First-principles data

DFT (r2SCAN) gives AgCuS [No. 63] (ε_[100] = -2.4%, uniaxial) a longest Cu–neighbour distance in the first coordination sphere of 2.257 Å and a mean transverse strain ε_trans of 1.111 %.

DFT (PBE) predicts that KGaSe2 [No. 122] has a V/N of 30.5 Å³ per atom.

GFN1-xTB (tight binding) predicts that InGaAlAs3 [No. 156] has a c44 of 12.59 GPa, a ν (Hill average) of 0.367, an empirical Vickers hardness estimate of 2.654 GPa, a speed of sound (longitudinal, polycrystalline) of 4.070 km/s, a v_t (polycrystal) of 1.863 km/s and a Θ_D (elastic) of 217.2 K.

DFT (PBE) gives HfWCrC3 [No. 156] a formation energy per atom of -0.25 eV/atom.

DFT (PBE) gives MnFeCoNi [Pmmm] a V/N of 11.9 Å³ per atom.

DFT (LDA) gives Al2NI [No. 187] a V/N of 19.9 Å³ per atom.

PET-OMAD-S (machine-learned potential) predicts that HfZr4CN4 [Imm2] (+2.25% shear strain between [100] and [001]) has a total energy per atom referenced to zero strain of 3.856 meV per atom and a stress in shear of 4.633 GPa.

MS2 gives PbHfO3 [No. 99] a hole eff. mass (directional harmonic avg.) of 0.545 m_e.

DFT (PBEsol) predicts that NaBiS2 [R-3m] has a length of lattice vector a of 4.013 Å, a unit-cell edge length c of 20.16 Å, a mass density of 5.245 g/cm³, a nearest-neighbor distance averaged over all atoms of 2.841 Å, a shortest S–neighbor distance in the first coordination shell of 2.819 Å and a longest S–neighbour distance in the first coordination sphere of 2.907 Å.

DFT (PBEsol) gives GaAl2BAs4 [No. 25] a hole eff. mass (directional harmonic avg.) of 0.190 m_e, a shear modulus (VRH average) of 47.66 GPa, a Young's modulus (Voigt–Reuss–Hill average) of 119.7 GPa, a ν (Hill average) of 0.256 and an empirical Vickers hardness estimate of 7.196 GPa.

DFT (PBEsol) gives AuCuSn2 [No. 164] (remark: without LO-TO splitting) a highest-frequency Γ mode without LO–TO splitting of 210 cm⁻¹.

DFT (PBEsol) gives shandite Ni3Pb2S2 a formation energy per atom of -0.38 eV/atom.